Computed values

hydroxylated m-HfO2(-111) with terminal and bridging OH coverages of 2.3 and 2.3 nm⁻², surface Hf atom (bonded to 6 O, and to Cl of the adsorbate; 1.6 Å below the adsorbate-free surface's top heavy atom; one of 3 alike) beside reacted Si2Cl6 (split into Cl5Si2 (on Hf and O) and Cl (on Hf)), θ = 0.76 nm⁻² by r2SCAN on r2SCAN+rVV10 geometries (remark: other products may be lower) → Bader charge of Hf (ground state) 2.64 e, Bader charge of Hf (with the core hole, counting its charge) 2.77 e, range of the initial-state Hf 4f7/2 shifts over the like atoms (highest less lowest) 0.20 eV